DFT results

SrCa3N2Br2 (Pm) by r2SCAN shifted to the HSE06 gap → refractive index for 589 nm light polarised parallel to the a-axis 2.17, refractive index at 589 nm for light polarized along b 2.17, refractive index n for 589 nm light polarised normal to (001) 2.20
EuFeP2O7 (P-1) by r2SCAN+U → m*_DOS (electrons) 7.7 m_e, N_C (300 K) 5.4e+20 cm⁻³, splitting between the lowest CB and the next like-spin CB 0.11 eV, exchange splitting between the conduction band minima of the two spin channels 0.52 eV, density of states effective mass of holes 47 m_e, N_V (300 K) 8e+21 cm⁻³
MgNi3In2 (P6/mmm) by r2SCAN → Fermi-level DOS projected onto Ni 3d orbitals (per eV per Ni atom) 0.46, Fermi-level DOS projected onto In 5s orbitals (per eV per In atom) 0.037, Fermi-level DOS projected onto In 5p orbitals (per eV per In atom) 0.42
BaSrSb3 (Pnna) by r2SCAN+rVV10 → Fermi-level DOS projected onto Ba 5d orbitals (per eV per Ba atom) 0.17, Fermi-level DOS projected onto Sr 4d orbitals (per eV per Sr atom) 0.16, Fermi-level DOS projected onto Sb 5s orbitals (per eV per Sb atom) 0.035, Fermi-level DOS projected onto Sb 5p orbitals (per eV per Sb atom) 0.33
Sr2ZnN2 (I4/mmm) by r2SCAN → modulus of the zinc nuclear quadrupole coupling e²Qq/h 61.0 MHz, frequency of the uppermost Zn NQR line 18.3 MHz, electric field gradient V_zz at N 2.98 ×10²¹ V/m², quadrupole asymmetry parameter for nitrogen 0.00, modulus of the nitrogen nuclear quadrupole coupling e²Qq/h 1.47 MHz, frequency of the uppermost N NQR line 1.10 MHz
YPt2Ga2 (P4/nmm) by r2SCAN → imaginary part of the interband dielectric function at 3 eV 8.0, imaginary part of the interband dielectric function at 5 eV 7.3
EuCrO4(OH) (P21/c) by r2SCAN → per-atom electron population of the occupied Eu(5d) states 1.1, occupied Eu 5d band center relative to the valence band maximum -2.92 eV, per-atom electron population of the occupied Eu(4f) states 6.1, occupied Eu 4f band center relative to the valence band maximum -0.84 eV, per-atom electron population of the occupied Cr(3d) states 3.9, occupied Cr 3d band center relative to the valence band maximum -3.79 eV
YAgBi2 (P4/nmm) by r2SCAN+rVV10 → K_0 66 GPa
LaPd2Ga (Pnma) by r2SCAN → C_abs/V of a small sphere in water (400–700 nm) 17 μm²/μm³, C_abs/V of a small sphere in water (700–1350 nm) 5.5 μm²/μm³
Ba3Au3Zn8 (Immm) by r2SCAN → width of the photon-energy range with hyperbolic dispersion 0.00 eV, mean interband ε″ (800–2500 nm) 31
Sc6GeAs3P2 (C2/m) by r2SCAN → electric field gradient V_zz at Ge 6.17 ×10²¹ V/m², quadrupole asymmetry parameter for germanium 0.41, modulus of the germanium nuclear quadrupole coupling e²Qq/h 29.3 MHz, frequency of the uppermost Ge NQR line 4.81 MHz, electric field gradient V_zz at P 0.16 ×10²¹ V/m², quadrupole asymmetry parameter for phosphorus 0.10
C15 PuRu2 by r2SCAN → mean Pu Bader volume 18.9 Å^3, mean Ru Bader volume 17.3 Å^3
CaCoRuAs2 (I-4m2) by r2SCAN → electric field gradient V_zz at As -2.75 ×10²¹ V/m², quadrupole asymmetry parameter for arsenic 0.42, modulus of the arsenic nuclear quadrupole coupling e²Qq/h 20.7 MHz, frequency of the uppermost As NQR line 10.6 MHz
Zr4NiSi4 (C2/m) by r2SCAN → G 106 GPa, Young modulus 260 GPa, Poisson's ratio (μ) 0.22, crystallographic density D_x 5.92 g cm⁻³, bulk modulus −V(∂P/∂V) 156 GPa, universal anisotropic index 0.21
Sr2Sn3Bi3 (P-62m) by r2SCAN+rVV10 → mean interband ε″ (800–2500 nm) 16
CsTi2Cl7 (P2/c) by r2SCAN+U+rVV10 → Bader partial charge averaged over Cs sites 0.89 e, Bader partial charge averaged over Ti sites 1.91 e, Bader partial charge averaged over Cl sites -0.67 e
magnesium tin nitride (I-42d) by r2SCAN → electron band mass 0.18 m_e
BaAu6Si (R-3m) by r2SCAN → density of electronic states at ε_F 0.35 per eV per atom
VRuRh (P63/mmc) by r2SCAN → mean V Bader volume 9.0 Å^3, mean Ru Bader volume 15.5 Å^3, mean Rh Bader volume 15.9 Å^3
Cs4Ag6S5 (P31m) by r2SCAN+rVV10 → E_above_hull 22 meV per atom, E_coh 3.17 eV/atom, crystallographic density D_x 4.57 g cm⁻³
Cl3F (Cmc21) by r2SCAN with spin–orbit coupling → valence-band spin splitting 0.00 meV, spin-splitting energy ΔE (CB) 1 meV
Ti2VAl (Cmcm) by r2SCAN → bulk resistivity times mean free path along the axis where the product is largest 32.6 ×10⁻¹⁶ Ω m², degree of transport spin polarisation -25 %
Y2MgPdO6 (P21/c) by r2SCAN → Bader partial charge averaged over Y sites 2.25 e, Bader partial charge averaged over Mg sites 1.75 e, Bader partial charge averaged over Pd sites 1.46 e, Bader partial charge averaged over O sites -1.28 e
Mg3Rh3Bi (R-3m) by HSE06 → calculated energy gap 0.00 eV
AgGa4Sn (C2/m) by r2SCAN → unscreened Drude plasma frequency ħω_p 6.54 eV, unscreened plasma energy (minimum over polarisation directions) 5.80 eV, lowest plasmon excitation energy 13.26 eV, plasmonic quality factor −ε_1/ε_2 at 633 nm 1.0, total solar absorptance of an opaque surface 20 %, daylight transmission at 10 nm thickness 12 %
rock-salt europium monoxide by r2SCAN → CIELAB lightness 57, colour parameter a* 4, CIELAB b* (+ yellow, − blue) 13, chroma in the CIE L*a*b* colour space 14
VFe3 (Fm-3m) by r2SCAN → imaginary part of the interband dielectric function at 0.5 eV 38, imaginary part of the interband dielectric function at 0.75 eV 33, imaginary part of the interband dielectric function at 1 eV 27, imaginary part of the interband dielectric function at 1.25 eV 22, imaginary part of the interband dielectric function at 1.5 eV 19, imaginary part of the interband dielectric function at 2 eV 22
Ba2CrF6 (Cmce) by r2SCAN+U shifted to the HSE06 gap → static refractive index n(0) 1.58, electronic dielectric constant 2.49, n(589 nm) 1.59, birefringence in the long-wavelength limit 0.020, Δn(589 nm) 0.030, ν_d 49
YZr2Cu4Ge4 (Immm) by r2SCAN → 450 nm reflectance 50 %, 550 nm reflectance 50 %, 633 nm reflectance 51 %, 650 nm reflectance 51 %
SrCu2GaAl (Imm2) by r2SCAN → real part of the dielectric function at 633 nm -8.5, imaginary part of the dielectric function at 633 nm 23
K2AgZnBr5 (Cmc21) by r2SCAN+rVV10 → Bader partial charge averaged over K sites 0.84 e, Bader partial charge averaged over Ag sites 0.50 e, Bader partial charge averaged over Zn sites 1.03 e, Bader partial charge averaged over Br sites -0.64 e
ReOF2 (C2/m) by r2SCAN+rVV10 → density of states at the Fermi level with spin-orbit coupling 0.15 per eV per atom